LiSnF3 (space group No. 160) was studied in MS2 (remark: doubtful: it includes the strain energy of another functional's geometry), where its formation energy per atom equals -2.41 eV per atom.

Within HSE06, CaSe2 (space group No. 63) is found to have a formation energy per atom of -1.28 eV per atom.

Within r2SCAN, Ga6PAs3Sb2 (space group No. 156) is found to have a formation energy per atom of -0.33 eV per atom.

CsLaTeSe (space group No. 160) was studied in r2SCAN, where its formation energy per atom equals -1.91 eV per atom.

Within r2SCAN, CsRb2MgI5 (space group No. 71) is found to have a formation energy per atom of -1.69 eV per atom.

Within r2SCAN, In4S2Te3Se (space group No. 1) is found to have a formation energy per atom of -0.56 eV per atom.

Within PET-OMAD-S (machine-learned potential), SrIrPdGa2 (space group No. 119) is found to have a formation energy per atom of -0.62 eV per atom.

Within RPA@r2SCAN, CuSnGe2O6 (space group No. 146) is found to have a formation energy per atom of -1.43 eV per atom.